Calculated properties

[DFT-PBEsol] MgSc2SnO6 (space group R3): lowest Γ-point phonon frequency excluding acoustic modes (imaginary reported as negative) = 187.3 cm⁻¹, average ε_∞ = 4.348, polarization-averaged long-wavelength refractive index = 2.085, extraordinary minus ordinary refractive index = -0.059
[SevenNet-0 (machine-learned potential)] lead(IV) sulfide (space group #140): formation enthalpy = -0.27 eV/atom
[rev-vdW-DF2] C₂GeSi (space group #160), 2 GPa: mean atomic volume = 11.9 Å³/atom
[GFN1-xTB (tight binding)] B8P6SbAs (space group Amm2), -2.4% uniaxial strain along [001]: mean atomic volume = 12.5 Å³/atom
[rMS-RPBEl] CaLaAg (space group I4mm): mean atomic volume = 32.4 Å³/atom
[SOGGA11] CuGa₄MnSe₈ (space group #160): total magnetic moment per atom = 0.28 μB per atom
[optB88-vdW] Ge₃Sn (space group #225): electronic density of states near the Fermi level (within about 0.2 eV) = 0.591 states/eV per atom
[LAK] AgCuIn (space group #187) (remark: doubtful: it includes the strain energy of another functional's geometry): formation enthalpy = 0.14 eV/atom
[MACE-MPA-0+D3(BJ) (machine-learned potential)] Ga6As5Sb (space group Pm): mean atomic volume = 23.7 Å³/atom
[DFT-HSE06] RbLi₃S₂ (space group #12): calculated lowest direct band-gap energy E_dir = 4.208 eV
[DFT-r2SCAN] Mn₄CoNi₁₅ (space group #123): electronic density of states near the Fermi level (within about 0.4 eV) = 0.695 states/eV per atom, spin polarization near the Fermi level = -42.65 %, largest single-site spin moment (m_max) = 3.598 μ_B
[DFT-PBEsol] CsAgCdTe₂ (space group #119) (remark: doubtful): average ε_∞ = 7.679, polarization-averaged long-wavelength refractive index = 2.771
[HSE06+D3] ZrSe₂O₆ (space group #164) (remark: doubtful: it relaxed to a cell whose proportions differ from the given one's by over 8%): calculated lowest direct band-gap energy E_dir = 5.612 eV
[mBEEF] Cd₂Hg₂Te₃S (space group #1), ε_[001] = -3%, uniaxial: calculated lowest direct band-gap energy E_dir = 0.245 eV
[DFT-r2SCAN] Ta₃Ti₃WIr₅ (space group #35), 5 GPa: electronic density of states near the Fermi level (within about 0.4 eV) = 0.592 states/eV per atom
[mBEEF] Li2SrO2 (space group P-3m1): CBM effective mass = 0.77 m_e
[N12] TaGa2O4 (space group Imma) (remark: doubtful: it includes the strain energy of another functional's geometry): formation enthalpy = -1.67 eV/atom
[AM05] V₄Ru₈Ga₃Si (space group #47): electronic density of states near the Fermi level (within about 0.4 eV) = 0.559 states/eV per atom
[DFT-r2SCAN] Ti₅Mo₄Cu (space group #123): mean atomic volume = 15.5 Å³/atom
[DFT-PBEsol] LaGaSe₂ (space group #8): formation enthalpy = -1.42 eV/atom
[DFT-PBEsol] Ga₃Al₄P₆As (space group #160), (0001) biaxial strain, ε = +2.4%: strain energy = 13.02 meV/atom, mean in-plane stress (negative in compression) = 4.134 GPa
[DFT-PBEsol] Fe3CoPd2Ni6 (space group P4mm), +1.5% biaxial strain in the (110) plane, other dimensions held: total magnetic moment per atom = 1.24 μB per atom
[LAK] Ca₂IrO₄ (space group #139): electronic density of states near the Fermi level (within about 0.2 eV) = 0.499 states/eV per atom
[DFT-r2SCAN] NbPt₅Zn₂ (space group #139): formation enthalpy = -0.66 eV/atom
[AK13] Zr2SnS6 (space group P-3m1): CBM effective mass = 0.82 m_e
[MACE-MPA-0 (machine-learned potential)] Ca₂RuCu₃O₆ (space group #12) (remark: without LO-TO splitting): highest phonon wavenumber at q = 0 (without LO–TO splitting) = 576 cm⁻¹
[DFT-PBEsol] Y₉ZnGa₂ (space group #65): mean atomic volume = 26.6 Å³/atom
[DFT-PBEsol] Mg₂Cu₄SiGeS₆Se₂ (space group #8): hole conductivity effective mass (directional harmonic mean) = 0.478 m_e
[CHGNet 0.3.0 (machine-learned potential)] Np (space group P4/nmm), +2% biaxial strain in the (001) plane (remark: doubtful: it relaxed to a cell whose proportions differ from the given one's by over 8%): strain energy = 6.029 meV/atom, mean in-plane stress (negative in compression) = 2.182 GPa
[DFT-PBEsol] MnFe4Pt3Pd4 (space group Pmmm), +4.5% shear strain between [100] and [010] (remark: not the ground state): total magnetic moment per atom = 1.50 μB per atom
[SCAN] Rb₂SeCl₆ (space group #225): CBM effective mass = 0.54 m_e
[r2SCAN+D3(BJ)] Nb₂WMoSe₈ (space group #25), +2.25% strain along [100], no Poisson relaxation: mean nearest-neighbor separation = 2.561 Å, distance from niobium to the closest atom in its first coordination shell = 2.579 Å, first-shell Nb bond distance (max.) = 2.592 Å